Simulation summary

At the HSE06 on r2SCAN geometries level, Zn2SnO4 (P4122) with Ti on 12.5% of the Zn sites (3.1×10²¹ cm⁻³) (periodic array of neutral dopants, site beside 6 O, at the undoped r2SCAN lattice, no spin-orbit coupling) (remark: not checked against measurements; unreliable, as the coarse k-mesh may polarize the carriers falsely) shows a magnetic moment per dopant of 1 μB, a magnetic moment on Ti of 0.88 μB and a magnetic moment on Ti's neighbors of -0.02 μB.
According to r2SCAN+rVV10, PH3 adsorbed on Si(100)-(2×1), with one Br on each dimer atom (coverage 0.85 per nm², intact) has a deformation energy of the surface of 0.00 eV, a deformation energy of the adsorbate of 0.00 eV, an interaction energy of the deformed adsorbate and surface of -0.17 eV, a nonlocal dispersion term of the adsorption energy of -0.10 eV, a zero-point energy change on adsorption of 0.02 eV and a highest harmonic wavenumber of the adsorbate of 2408 cm-1.
According to rev-vdW-DF2, SiF4(ads) → SiF3(ads) + F(ads) over Cl-precovered (3.1 per nm²) Ru/Si-terminated RuSi(110) of the CsCl type (surface cell area 0.97 nm²) (remark: this method missed its lab check on clean surfaces' barriers; DFT didn't follow the whole path; it binds differently on the clean surface) has an energy of the transition state less that on the clean surface, both relative to the gas of -0.08 eV.
At the r2SCAN on r2SCAN+rVV10 geometries level, intact adsorbed BMe3 on bare α-Al2O3(0001) (coverage 0.73 per nm²) shows a shift of the vacuum level by the adsorbate (relative to the adsorbate-free surface) of -0.18 eV.
At the HSE06 on r2SCAN geometries level, an O atom (bonded to 1 Ga and 2 Zn; to 1 Ga and 3 Zn without the defect; 2.10 Å from the defect) at an O vacancy (charge +2; the missing O was bonded to 1 Ga and 2 Zn; nearest metals Zn at 2.3 Å, Zn at 2.4 Å, Zn at 2.9 Å, Ga at 3.0 Å and Ga at 3.1 Å) in amorphous In-Ga-Zn oxide (In:Ga:Zn = 1:3:6) (remark: such values missed their lab check; a learned potential made the glass; includes a lasting rearrangement of the glass) shows a quadrupole coupling C_Q of ¹⁷O of -4.88 MHz.
At the r2SCAN+rVV10 level, zb-ZnO:Zr with Zr on 4.17% of cation sites and compensating cation vacancies on 4.17% (cell and ions relaxed to zero stress, single Zn44Zr2O48 SQS cell) shows a volume per cation site of 23.32 Å³.
According to harmonic transition-state theory on r2SCAN+rVV10//rev-vdW-DF2, the CH3CH2OH* → CH3CHOH* + H* step on an Rh(111) slab with 2.5 Me-amd per nm² already adsorbed (1.57 nm² cell, Me-amd: N,N'-dimethylacetamidinate) (remark: the same calculation in rev-vdW-DF2 missed its lab check on clean surfaces' barriers; any barrier to entering the layer is left out; the slab's lower magnetic state isn't used) has a log10 of the reaction probability per collision from the gas (300 °C, if the layer doesn't block it) of -1.3.
At the r2SCAN+rVV10 level, wurtzite AlN with Li on 8.33% of the cation sites and Ti on 16.7% of the cation sites (stress-free, one quasi-random Al36Ti8Li4N48 cell, lowest unconstrained path found for polarization reversal in 48 formula units) (remark: not checked against measurements) shows a switching barrier of 65.8 meV per formula unit.
According to RPBE-D3//r2SCAN+rVV10, ZnEt2 adsorbed on fluorinated hexagonal La2O3(0001), with 15.0 F per nm² (undissociated, 0.83 molecules/nm²) (remark: not checked against measurements; one of several forms of this termination; the surface is metastable, as it has a lower form) has an adsorption energy (negative if bound) of -0.49 eV.
At the TASK level, C_O + H near the interface of amorphous Al2O3 on amorphous InGaZnO4 (2.8 Å into the a-InGaZnO4 from interface 1) (remark: one site in one model; shallow levels aren't counted; the passivant doesn't stay bonded at the defect; includes a wider rearrangement of the stack; its depth differs with its charge) shows a stable charge with the Fermi level at the VBM of amorphous InGaZnO4 of 7 e and a stable charge with the Fermi level at the CBM of amorphous InGaZnO4 of 3 e.
According to HSE, Si_Zr–Y_Zr in monoclinic ZrO2 (space group P21/c) (charge 0, spin 1/2, about C1 symmetry, nucleus: Zr with 7 O at 2.05 to 2.31 Å, 2.12 Å from the atom with the most spin) (remark: a lower, rearranged state exists) has a quadrupole coupling eQVzz/h of ⁹¹Zr of -29.3 MHz, a field-gradient asymmetry η of 0.53, a net spin on the atom (in its Voronoi cell) of -0.016 electrons, a net s spin on the atom (in its PAW sphere) of -0.003 electrons and a net d spin on the atom (in its PAW sphere) of -0.012 electrons.
At the GGA-PBEsol level, an ordered alloy formed by replacing 1 out of every 16 Cu atoms with Y in Cu (space group Fm-3m) (neutral Cu15Y cell of space group Im-3m, uniaxial tension along [110], other stress components relaxed) (remark: not checked against measurements; earlier instabilities weren't tested) shows an ideal tensile strength (first peak of the true stress) of 3.14 GPa, an engineering tensile strain at the peak stress of 6.1 % and a change in the ideal tensile strength from the pure host's of -44.7 %.
At the ωB97M-V//r2SCAN+rVV10 level, a neutral B atom on Ga's site in bare c(4×4)β-reconstructed GaAs(001) surface (1.28 nm² surface cell) (remark: r2SCAN+rVV10 missed its lab check) shows a segregation energy from the ninth atomic layer to the third atomic layer (negative if favourable) of -0.89 eV, a segregation energy from the ninth atomic layer to the fifth atomic layer (negative if favourable) of -0.08 eV and a segregation energy from the ninth atomic layer to the seventh atomic layer (negative if favourable) of -0.09 eV.
According to LC-ωPBE-D3(BJ)/SMD//B3LYP-D4, the aqueous reaction H14N6Si4 (SMILES N[Si]1(N)N[SiH2]N[SiH2]N[SiH2]N1) + H2O → Si(OH)(NH2)2(NHSiH2NHSiH2NHSiH2NH2) (undissociated molecules at 1 mol/L in pure water, no explicit solvent) (remark: checked against only a few measurements) has a Gibbs energy of reaction at 25 °C of -16.0 kJ/mol.
At the HSE level, Hf-site Si near the a-HfO2/a-InGaZn4O7 interface (within a-HfO2, 2.5 Å beyond interface 1, first shell of 7 O) (remark: one site in one model; a metastable level; includes a wider rearrangement of the stack; involves a charge at which the stack's own anions bond to each other; not converged with the cell's size; this method missed its lab check) shows a transition level above valence band of amorphous InGaZn4O7 (+2/+1) of 1.88 eV, a transition level below conduction band of amorphous InGaZn4O7 (+2/+1) of 0.59 eV, a transition level above valence band of amorphous HfO2 (+2/+1) of 1.66 eV and a transition level below conduction band of amorphous HfO2 (+2/+1) of 3.90 eV.
According to rev-vdW-DF2, Nb_5 on β-Si3N4(10-10) (4.5 NH2 nm⁻² and 4.5 NH nm⁻²) (lowest-energy structure found, unreacted with the surface) (remark: the same calculation in r2SCAN+rVV10 missed its lab check; rests on an intact structure that is metastable against reacting with the surface; the program warned about an electronic state) has a binding energy per atom against free atoms (positive if bound) of 4.83 eV.
At the r²SCAN level, Ga on Hf's site near the interface of amorphous HfO2 on amorphous InGaZnO4 (0.6 Å into the amorphous HfO2 from interface 2, at a site bonded to 8 O) (remark: one site in one model; a metastable level in HSE06; the glass itself may hold the carrier; the same calculation in HSE06 missed its lab check) shows a transition level above valence band of amorphous InGaZnO4 (0/-1) of 0.73 eV.
According to one-shot HSE06 on r2SCAN+rVV10 orbitals and geometries, a freestanding (101)-oriented Hf0.5Zr0.5O2 thin film 8 cation layers thick, cut from the ferroelectric orthorhombic Pca2_1 phase (c-axis polarization, plane-by-plane Hf/Zr alternation, top and bottom each with 1 × (2 F in place of one O) per 37 Å² cell) (remark: not checked against measurements; includes the effect of the field from its faces' net charge; the bare film is only metastable; it may have no barrier to the lower form; only metastable) has an energy change from the bare film (per O replaced by 2 F, taking up HF and giving off H2O, negative if favorable) of -3.165 eV.
According to ωB97M-V/SMD//B3LYP-D4, NH2O⁻ attack on the germanium model cluster Ge(GeH3)3-H in water with cleavage of the Ge–H bond (3 additional explicit water molecules, 1 M etchant, direct pathway without adduct formation) (remark: this method missed its lab check) has an electronic energy of the reactant complex relative to the separated reactants of -32.0 kJ/mol, an electronic energy of the transition state relative to the separated reactants (Ge-O forms, Ge-H breaks and H transfer) of 83.9 kJ/mol and an electronic energy of the product complex relative to the separated reactants of -2.8 kJ/mol.
At the HSE06+rVV10 on r2SCAN+rVV10 geometries level, individual Y atom on a free-standing 1H-MoSe2 membrane with a defect cut from its upper face by removing one Mo and three Se atoms bonded to it (remark: not checked against measurements; assumes that the spin changes freely; leaving the opening costs more) shows a barrier to pass through the sheet from where it lands (from above) of 0.63 eV, a barrier to pass through the sheet from where it lands (from below) of 0.35 eV and a barrier to pass through the sheet from its deepest site of 0.50 eV.
According to r²SCAN, C_N–H_i in wurtzite AlN (space group P63mc) (charge +4, C1 symmetry, atom: the defect's H, with 1 C as neighbours) (remark: the structure may be metastable in r2SCAN) has a single-atom (Einstein) wavenumber (stiffest axis, with all other atoms held) of 3069 cm-1, a single-atom (Einstein) wavenumber (middle axis, with all other atoms held) of 1286 cm-1 and a single-atom (Einstein) wavenumber (softest axis, with all other atoms held) of 1073 cm-1.
According to detailed balance with unit sticking on r2SCAN+rVV10//rev-vdW-DF2, AlH(CH3)Cl adsorbed on Al/Cu-terminated θ-CuAl2(101) (remark: the same calculation in rev-vdW-DF2 missed its lab check on binding energies) has a log10 of the desorption rate constant in s⁻¹ (200 °C) of 0.7, a log10 of the desorption rate constant in s⁻¹ (300 °C) of 3.6 and a log10 of the desorption rate constant in s⁻¹ (400 °C) of 5.6.
At the HSE06 ΔSCF on r2SCAN geometries level, an In atom (with a share of the trapped electrons; neighbours O at 2.13, 2.18 and 2.23 Å; H at 2.41 Å; nearest metal Zn at 2.83 Å; 1.41 Å from the defect) at an O vacancy with one H 2.8 Å away (charge -1; as H on metal; the missing O was bonded to 3 In; the metals nearest to the vacant site are In at 1.4 Å, Zn at 2.0 Å, Zn at 2.4 Å, In at 2.5 Å and Zn at 3.2 Å) in a-In-Zn-O (cation ratio In:Zn = 2:1) (remark: not checked against measurements; a learned potential made the glass; the structure isn't a minimum in HSE06; it may ionize in a larger cell; metals trap two of the electrons, and in HSE06 such forms are almost never as stable as charge +1; without the cell's charged background, about 0.2 eV higher per unit of positive charge) shows a core-level In 3d binding-energy shift (relative to its element's mean in the defect-free film) of -0.08 eV.
According to ωB97M-V with measured sublimation enthalpies, the reaction Ni(iPr-dad)2(g) + 10 CH3CH2OH(g) → Ni(s) + 10 CH2CHOH(g) + 4 HCN(g) + 12 CH4(g) (iPr-dad: 1,4-diisopropyl-1,4-diazabutadiene) (remark: this method missed its lab check) has a reaction enthalpy at 298 K of 7.63 eV.
At the PBEsol at r2SCAN's lattice level, interstitial B in BN (space group F-43m) (charge 0, C2v symmetry, local vibrational mode: the 2nd highest of 3, mostly of atoms other than the defect's B) (remark: may lie within the host's longitudinal optical band) shows a harmonic wavenumber of 1358 cm-1.
According to HSE06 on r2SCAN geometries, a Ga atom (bonded to 4 O at 1.82 to 1.86 Å) (the lower in coupling of 2 such) in amorphous Ga-Zn oxide (Ga:Zn = 1:2) (defect-free, quenched sample 3) (remark: such values missed their lab check; a learned potential made the glass) has a quadrupole coupling C_Q of ⁷¹Ga of -8.5 MHz.
According to r2SCAN+rVV10, perovskite CaTiO3:Nd,Al (6 Nd_Ca + 6 Al_Ti per 8 f.u.) (SQS (one configuration), zero-stress relaxation, space group Pm) (remark: not checked against measurements) has an effective coordination number of Nd of 9.5, a largest displacement of Nd from its ideal site of 0.15 Å, a mean bond length of Al of 1.899 Å, a shortest bond of Al of 1.872 Å, an effective coordination number of Al of 6 and a largest displacement of Al from its ideal site of 0.05 Å.
At the optB88-vdW//rev-vdW-DF2 level, H abstraction, Mo((CH3)3CN)2(N(CH3)2)2(ads) → Mo(CH3C(CH2)(CH3)N)((CH3)3CN)(N(CH3)2)2(ads) + H(ads), on Mo(321) with 16.2 B atoms/nm² preadsorbed (surface cell area 1.67 nm²) (remark: the same calculation in rev-vdW-DF2 missed its lab check on clean surfaces' barriers; the barrier may be far too high, as the path may not begin at the reactant's lowest pose) shows an energy of the transition state relative to the gas-phase reactant of -2.89 eV.
At the r²SCAN level, an O atom (bonded to 1 In and 3 Zn; 2.80 Å from the defect) at an O vacancy holding one H (charge +1; as H on metal; the missing O was bonded to 2 In and 1 Zn; nearest metals Zn at 2.0 Å, In at 2.1 Å, In at 2.5 Å, Zn at 2.8 Å and Zn at 3.2 Å) in a-In-Zn-O (cation ratio In:Zn = 1:5) (remark: not checked against measurements; a learned potential made the glass; without the cell's charged background, about 0.2 eV higher per unit of positive charge; with the core hole its sign may differ) shows an initial-state O 1s binding-energy shift (relative to its element's mean in the defect-free film) of -0.36 eV and an initial-state O 1s binding-energy shift (relative to the same atom without the defect) of 0.28 eV.
According to r²SCAN, S_i in TaN (space group P-62m) (S_N plus the kicked-out N atom, p_S2 = 1 bar, competing compounds not considered) (remark: not checked against measurements; the small cell strains the interstitial, raising its energy) has a log10 of the solubility in S atoms per host atom (100 °C) of -57.6, a log10 of the solubility in S atoms per host atom (400 °C) of -34.2 and a log10 of the solubility in S atoms per host atom (800 °C) of -23.2.
At the r2SCAN ΔSCF on r2SCAN+rVV10 geometries level, a Sn atom (in C4H13N2OSn; bonded to 2 N and O, and to 3 O of the surface) of the adsorbed product of the step O-Sn(NMe2)3* + H2O → O-Sn(NMe2)2(OH)* + HNMe2 (earlier: Sn(NMe2)4 binds at O-H and loses NMe2 as HNMe2) on hydroxylated β-Ga2O3(010), with 5.8 terminal OH and 5.8 bridging OH per nm² (coverage 0.73 per nm²) (remark: its lab check passed, but had no case like this; its calibration, in a metal, may not carry over; the product may have lower forms) shows a core-level Sn 3d5/2 binding energy (from the vacuum level of the adsorbate-free surface, calibrated to one measured line) of 491.68 eV.
At the TASK on r2SCAN+rVV10 geometries level, (0001)-oriented wurtzite Al0.75Y0.25N between short-circuited tantalum-terminated TaC(111) electrodes (8-cation-layer film, minority cations ordered in zigzag chains, NaCl-type TaC electrodes strained to the film's lattice, monodomain, sharp interfaces) (remark: the same calculation in HSE06 missed its lab check; the electrode is strained by up to 6.2%) shows an electron barrier (interface that the polarization points away from) of 1.53 eV, an electron barrier (interface that the polarization points toward) of 1.83 eV, a hole barrier (interface that the polarization points away from) of 2.78 eV and a hole barrier (interface that the polarization points toward) of 2.48 eV.